Task: estimate the PBEsol result for cadmium germanium phosphide chalcopyrite.
Answer: computed maximum gap around the Fermi energy 0.824 eV and computed gap between the highest occupied and lowest unoccupied levels 0.824 eV
In the lab, CdGeP2 (I-42d) shows a band gap of 1.72 eV (chalcopyrite, 300 K, direct, undoped).

Task: estimate the AM05 result for Nb₈C₇N [#164].
Answer: density of states within about 0.4 eV of the Fermi energy 0.462 states/eV per atom

Task: estimate the PBEsol result for TiW₂CN₂ [#187].
Answer: enthalpy of formation -0.90 eV per atom

Q: What does PBE give for ordered Pt₂Ge₀.₅Si₀.₅ [#12]?
A: The density of states within about 0.4 eV of the Fermi energy is 0.277 states/eV per atom.

Q: What does PBEsol give for the (100) surface plane of anhydrite (calcium sulfate) [#63] (10.5 Å film)?
A: The electron affinity is 1.77 eV.

Q: What does PBE give for Zr₃Te₂S [#155]?
A: The calculated density is 6.983 g/cm^3, the avg. NN distance r_NN is 2.816 Å, the lattice constant a is 6.402 Å, the unit-cell edge length c is 11.27 Å, the average distance d_avg from Te to the 6 nearest atoms is 2.873 Å and the average distance d_avg from S to the 6 nearest atoms is 2.795 Å.

Q: What does PBEsol give for a (110)-oriented slab of ZrSnS₄ (about 8 Å thick ({100} on the underlying cubic axes), with Te for the outermost S)?
A: The electron affinity is 5.34 eV.

Task: estimate the PBE+D3(BJ) result for B3 aluminum phosphide.
Answer: average volume per atom 20.3 Å^3/atom

Q: What does MEAM (force field) give for the (100) surface plane of FeCoNi [#107] (6.2 Å film)?
A: The surface energy is 2.16 J m⁻².

Task: estimate the PBEsol result for the (010) surface plane of ordered Mg₀.₄Hg₀.₄Zn₀.₂Te [#8] (9.0 Å film).
Answer: electron affinity 3.92 eV

Q: What does LDA give for Al2AsP [P3m1] (remark: doubtful: it includes the strain energy of another functional's geometry)?
A: The enthalpy of formation is -0.54 eV per atom.

Task: estimate the PBE result for the (100) surface plane of cesium tetrabromoaluminate [#62] (12.6 Å film).
Answer: electron affinity 2.45 eV

Q: What does PBE+D3(BJ) give for a sheet of 1T-TiSe2 [P-3m1] (1 layer)?
A: The enthalpy of formation is -1.00 eV per atom.

Task: estimate the PBE result for the (110) surface plane of indium monotelluride [#12] (12.4 Å film).
Answer: electron affinity 4.89 eV

Q: What does CHGNet 0.3.0 (machine-learned potential) give for TiSiGe [F222]?
A: The average volume per atom is 15.2 Å^3/atom.

Q: What does r²SCAN give for a neutral O vacancy in Ba2ZrTiO6 [Fm-3m] (40-atom cell) (remark: doubtful: the moment doesn't fit the electron count, so bands are partly filled on this k-mesh)?
A: The total spin magnetic moment of the cell is 1.333 μ_B and the maximum site-projected spin moment is 0.171 μ_B.

Task: estimate the r²SCAN result for a 2D sheet of 1T-PtSSe (1 layer) (remark: doubtful).
Answer: E_vac − E_VBM 6.64 eV

Task: estimate the LDA result for ordered Ba₀.₅Ca₀.₅ZrO₃ [#123].
Answer: average volume per atom 13.7 Å^3/atom

Q: What does PBEsol+D3 give for the (100) surface plane of rutile magnesium fluoride (11.7 Å film)?
A: The E_vac − E_VBM is 9.24 eV.

Q: What does PBE give for ZrPtGe2 [Pmn21]?
A: The density of states within about 0.2 eV of the Fermi energy is 0.379 states/eV per atom.

Task: estimate the HSE06 result for the (11-20) surface of Hg3SSeTe [P3m1] (4.5 Å film).
Answer: computed direct band gap 1.943 eV

Task: estimate the PET-MAD-S 1.6 (machine-learned potential) result for In substituting for Si (site 1 of 3) in SiGe [Imm2] (1 in 15).
Answer: substitution energy E_sub 0.61 eV

Task: estimate the HSE06@PBE result for a 2D sheet of ordered InSe₀.₅S₀.₅ [#156] (2 layers).
Answer: computed direct band gap 1.851 eV

Q: What does PBEsol give for Cd(Fe) in Bi₂AlFeO₆ [#146] (1 in 4) (remark: not the ground state)?
A: The total spin magnetic moment of the cell is 14 μ_B and the maximum site-projected spin moment is 3.687 μ_B.

Task: estimate the HSE06@PBE result for ordered Ba₀.₅Sr₀.₅ZrO₃ [#121].
Answer: computed VBM–CBM gap 5.33 eV

Task: estimate the PBE+D3(BJ) result for a sheet of AuSbS2 [P4mm] (1 layer).
Answer: cleavage energy 0.60 J m⁻²

Task: estimate the HSE06@PBE result for the (112̄0) surface plane of ordered Mg₀.₅Zn₀.₅Se [#160] (8.3 Å film).
Answer: E_vac − E_VBM 6.64 eV

Q: What does rev-vdW-DF2 give for a 2D sheet of GeBiSbSe₄ [#160] (2 layers) (remark: doubtful)?
A: The work function φ is 4.80 eV.

Task: estimate the PET-OMat-S (machine-learned potential) result for Ga substituting for Si (site 2 of 3) in Zr2Ti2Si3Ge [P1] (1 in 12).
Answer: substitution energy E_sub 0.30 eV

Task: estimate the revPBE result for a neutral Cr vacancy in CrTiS4 [Cmmm] (24-atom cell).
Answer: density of states within about 0.4 eV of the Fermi energy 0.511 states/eV per atom, degree of spin polarisation around E_F 49.13 %, total spin magnetic moment of the cell 2.758 μ_B and maximum site-projected spin moment 2.246 μ_B

Q: What does PBE give for the (100) surface plane of N-melilite (Y₂Si₃N₄O₃) (3.8 Å film)?
A: The surface energy is 1.67 J m⁻².

Task: estimate the HSE06@PBE result for the (112̄0) surface plane of calcium nitride bromide [#166] (5.5 Å film).
Answer: computed VBM–CBM gap 1.49 eV